Simulation summary

crystal, symmetry, case, theory, remark, ⟨ε_⊥⟩ [%]
Cs2MnNiI6, P-3m1, -1.2% uniaxial strain along [1-100], DFT (PBE), -, 0.275
hexagonal SrIn2, P63/mmc, -1% uniaxial strain along [1-100], DFT (PBE), -, 0.267
tetragonal Ba4ScSbTa2O12, P4/mmm, +1% uniaxial strain along [110], DFT (PBEsol), -, -0.233
rhombohedral ZrTaC2, R-3m, +1.2% uniaxial strain along [0001], DFT (PBEsol), -, -0.289
trigonal ordered Ge0.625Si0.375, P3m1, -0.5% uniaxial strain along [11-20], DFT (PBE), -, 0.090
orthorhombic Fe3Co3Pt2, Pmmm, +2.25% uniaxial strain along [100], DFT (PBEsol), doubtful, -0.876
LiNbO3-type ZnSnO3, -, -1% uniaxial strain along [11-20], DFT (PBEsol), -, 0.344
tetragonal Ir2Pd, I4/mmm, -3% uniaxial strain along [001], DFT (PBE), -, 1.008
RbGaCuN2, P-4m2, +1% uniaxial strain along [001], DFT-LDA, doubtful, -0.302
tetragonal InGa2N3, I-4m2, +1% uniaxial strain along [001], DFT (PBEsol), -, -0.368
rhombohedral ordered GaAs0.5Sb0.5, R3m, +3% uniaxial strain along [0001], DFT (r2SCAN), -, -0.506
alpha-CuInSe2, -, +2.25% uniaxial strain along [110], DFT (PBE), -, -0.705
trigonal ordered Ge0.125Si0.875C, P3m1, +1.5% uniaxial strain along [0001], DFT (PBE), -, -0.121
Rb2ScAgCl6, P4/mmm, +1% uniaxial strain along [110], DFT (PBEsol), -, -0.216
rhombohedral PdCoOSe, R3m, +1.5% uniaxial strain along [0001], DFT (PBEsol), -, -0.716
tetragonal TiCoGa5, P4/mmm, -2% uniaxial strain along [001], DFT (PBE), -, 0.667